r²SCAN gives Na₂Cu₇S₈ (R3̄m, rhombohedral) a crystallographic density D_x of 4.30 g/cm³, an E_hull (compound itself excluded from the hull) of 15 meV per atom, a cohesive energy per atom of 3.59 eV/atom and an electronic density of states at the Fermi level N(E_F) of 0.41 per eV per atom. r2SCAN+rVV10 gives Cs3Nb2Cl9 (P63/mmc) a crystallographic density D_x of 3.71 g/cm³, an E_hull (compound itself excluded from the hull) of -13 meV per atom and a cohesive energy per atom of 3.99 eV/atom.